hexagonal Ti₆ZnAs₂ in P6̄2m / r2SCAN meta-GGA / Zn-site V_zz: -1.80 ×10²¹ V/m² / electric field gradient asymmetry η at the zinc nucleus: 0.00 / size of the Zn NMR quadrupolar coupling C_Q: 5.32 MHz / highest nuclear quadrupole resonance frequency of zinc: 1.60 MHz / As-site V_zz: 3.31 ×10²¹ V/m² / electric field gradient asymmetry η at the arsenic nucleus: 0.00
struvite-type RbMgAsO₄·6H₂O / r2SCAN with spin–orbit coupling / spin-splitting energy ΔE (VB): 2 meV / spin splitting of the conduction band: 0.00 meV
NaAgZrSe3 in P21/m / r2SCAN shifted to the HSE06 gap / n_∞: 2.82 / electronic contribution to the dielectric constant: 7.97 / n(589 nm): 3.41 / birefringence in the long-wavelength limit: 0.260 / birefringence at 589 nm: 0.619 / threshold energy for direct absorption of 1 per micrometer: 1.68 eV
BaNi3Au2 in P6/mmm / r2SCAN meta-GGA / unscreened free-carrier plasma energy ħω_p: 3.82 eV / lowest of the three principal unscreened plasma energies: 3.18 eV / lowest bulk plasmon energy: 16.11 eV / −ε′/ε″ (633 nm): 0.05 / absorptance averaged over the solar spectrum in the opaque limit: 44 % / daylight transmittance of a 10 nm film: 28 %
monoclinic Na₂HPO₄ in P2₁/c / r2SCAN meta-GGA / valence-band separation E_v1 − E_v2: 0.00 eV
Ca2Ni3PdGe4 in P-4m2 / r2SCAN meta-GGA / energy width ΔE of the hyperbolic window: 0.00 eV / ⟨ε_2^inter⟩ (800–2500 nm): 42
ScZrPd2Zn2 in P-3m1 / r2SCAN meta-GGA / formation energy: -0.61 eV atom⁻¹
LiAc2TcO6 in P21/c / r2SCAN meta-GGA / Ac 6d PDOS per atom integrated over occupied states: 1.0 / VBM-referenced center of mass of the occupied Ac 6d partial DOS: -4.01 eV / Ac 5f PDOS per atom integrated over occupied states: 0.4 / VBM-referenced center of mass of the occupied Ac 5f partial DOS: -3.51 eV / Tc 4d PDOS per atom integrated over occupied states: 4.5 / VBM-referenced center of mass of the occupied Tc 4d partial DOS: -4.41 eV
monoclinic LiAm₂Br₆ in C2/m / r2SCAN+rVV10 / modulus of the Am atomic spin moment with SO coupling: 6.00 μ_B / net spin moment μ_S from a spin-orbit calculation: 12.70 μB per formula unit
monoclinic C₁₈H₁₈Br₂N₂ in P2₁/c / r2SCAN+rVV10 shifted to the HSE06 gap / threshold energy for direct absorption of 1 per micrometer: 4.23 eV / theoretical onset–gap separation (E_onset − E_gap): 0.08 eV / threshold energy for direct absorption of 10 per micrometer: 4.29 eV / linear absorption coefficient (direct transitions, 589 nm): 0.00 per μm / ideal solar cell efficiency for a 0.5 μm thick absorber with direct absorption only: 0.0 %
monoclinic Cu₂HfTe₂S in C2/m / r2SCAN meta-GGA / formation energy: -0.70 eV atom⁻¹
monoclinic FeCH₃PO₃·H₂O in P2₁ / r2SCAN+rVV10 / m_e*: 42.00 mₑ
orthorhombic CuScSnTe₃ in Pnma / r2SCAN meta-GGA / r2SCAN band gap without spin-orbit coupling: 0.47 eV
SrCaAu2Ge2 in P-3m1 / r2SCAN meta-GGA / ε_2 at 3 eV excluding the intraband (Drude) term: 3.7 / ε_2 at 5 eV excluding the intraband (Drude) term: 6.9
C40 NbGe₂ / r2SCAN meta-GGA / reflectivity for light of wavelength 450 nm: 57 % / reflectivity for light of wavelength 550 nm: 58 % / reflectivity for light of wavelength 633 nm: 59 % / reflectivity for light of wavelength 650 nm: 58 %
rhombohedral Tl₄La₃NpS₈ in R3̄m / r2SCAN+rVV10 / theoretical band gap: 1.53 eV
orthorhombic Y₂Zn₃In₃ in Pmmm / r2SCAN meta-GGA / shear modulus: 44.0 GPa / modulus of elasticity: 109 GPa / Poisson's ratio (μ): 0.23 / mass density: 6.93 g/cc / inverse volume compressibility: 68.0 GPa / universal elastic anisotropy (A_U): 0.21
tetragonal RbNa₂SbS₄ in I4̄2m / r2SCAN+rVV10 shifted to the HSE06 gap / refractive index for 589 nm light polarised normal to the c axis: 2.08 / refractive index for 589 nm light polarised parallel to the c-axis: 2.04
Ba6BiSe4 in Cmcm / HSE06 hybrid DFT / theoretical band gap: 0.07 eV
tetragonal Hf₅Fe₄Ni in P4/mmm / r2SCAN meta-GGA / theoretical E_gap with SO coupling: 0.00 eV
orthorhombic Y₂Co₅Cu₅ in Pmmm / r2SCAN meta-GGA / magnetic moment per atom: 0.00 μB per atom
orthorhombic Zr₂AlAs in Amm2 / r2SCAN meta-GGA / reflectivity for light of wavelength 450 nm: 43 % / reflectivity for light of wavelength 550 nm: 47 % / reflectivity for light of wavelength 633 nm: 47 % / reflectivity for light of wavelength 650 nm: 48 %
monoclinic Co₃Ir₂Pt₂ in C2/m / r2SCAN meta-GGA / Co 3d PDOS per atom integrated over occupied states: 7.6 / Co 3d-band center vs. E_F (occupied states): -2.78 eV / Ir 5d PDOS per atom integrated over occupied states: 8.0 / Ir 5d-band center vs. E_F (occupied states): -3.52 eV / Pt 5d PDOS per atom integrated over occupied states: 9.0 / Pt 5d-band center vs. E_F (occupied states): -3.92 eV
tetragonal RhAuIn₂ in P4/mmm / r2SCAN meta-GGA / color coordinate L*: 81 / CIE 1976 a* coordinate: -3 / colour coordinate b*: 7 / chroma (C*_ab): 8